First-principles data

At the vdW-DF level, iridium substituting for zinc in zinc blende ZnS (1 out of 16) (remark: doubtful) shows a calculated maximum bandgap in the neighbourhood of the Fermi energy of 0.695 eV. Experimentally, undoped ZnS (β, F-43m) has a band gap of 3.6 eV (0 K).

According to HSE06, Y$_{3}$NiAl$_{3}$ in P$\bar{1}$, no. 2 has a near-Fermi-level density of states (DOS, window half-width ≈ 0.4 eV) of 0.639 states/eV per atom.

According to r²SCAN, SrGaP2O8 in C2/m has a unit-cell parameter a of 7.980 angstrom, a lattice parameter b of 5.173 angstrom, a c of 7.374 angstrom, a ρ of 3.794 g/cm³, an average nearest-neighbor distance ⟨d$_{NN}$⟩ of 1.649 angstrom and an average distance between Ga and its 6 nearest neighbours of 1.956 angstrom.

According to r²SCAN, the (100) facet of Zr$_{3}$FeCu in C2/m, no. 12 (7.8 Å thick) has an electron work function of 2.8 eV.

According to PBEsol, Sn substituting for Mo in Zn2Mo3O8 in P63mc (1 in 6) (remark: doubtful: the cells may differ in a second way, such as a distortion that only some of them made, so their differences needn't come from the stated change) has a substitution energy of 2.3 eV.

According to PBEsol, antimony substituting for indium in rock salt InTe (x_Sb = 6.25%) (remark: doubtful: the k-mesh, or the interpolation on it, may be too coarse) has a near-Fermi-level density of states (DOS, window half-width ≈ 0.4 eV) of 0.440 states/eV per atom.

According to optB86b-vdW, Pd$_{8}$PtTe$_{6}$ in P1, no. 1 (dopants on mutually distant sites) has a near-Fermi-level density of states (DOS, window half-width ≈ 0.4 eV) of 0.557 states/eV per atom.

At the EAM (force field) level, TaPt8 in I4/mmm shows a B$_{0}$ of 247 GPa.